First-principles data

DFT (LDA) gives Cu1 In4 Ir1 [P4/mmm, #123] (remark: doubtful) a mixing enthalpy with respect to Fm-3m IrIn2 and Fm-3m CuIn2 of -7.018 meV atom⁻¹.